DFT results

[rVV10] trigonal Pt3S2Se4 (space group P3m1): density = 8.549 g/cm³, mean distance to the nearest neighbour = 2.520 Å, lattice constant a = 3.757 Å, lattice constant c = 15.34 Å, mean distance from the Pt site to its 6 nearest neighbours = 2.527 Å
[DFT-PBEsol] orthorhombic MgAsTe (space group Pmn21): energy of formation = -0.29 eV per atom
[DFT (LDA)] GeSi2 (space group P-3m1), +3% biaxial strain in the (0001) plane, other dimensions held: calculated band gap = 0.39 eV
[DFT (LDA)] monoclinic PbSn5Te6 (lead tin telluride) (space group C2/m) (remark: without LO-TO splitting): top optical phonon = 123 cm⁻¹
[DFT (r2SCAN)] HfZrRh6 (space group P4/mmm), on the lattice of HfNbRh6: mean distance to the nearest neighbour = 2.742 Å, mean distance from the Zr site to its 12 nearest neighbours = 2.756 Å
[DFT-PBEsol] tetragonal LuCo2BGe (space group I4mm): energy of formation = -0.61 eV per atom
[LDA (VWN)] orthorhombic MgPd2Sb (magnesium palladium antimonide) (space group Immm): density of states within about 0.4 eV of the Fermi level = 0.324 states/eV per atom
[hybrid DFT (HSE06)] TiSn2O6 (space group P-31m): calculated smallest direct gap = 4.204 eV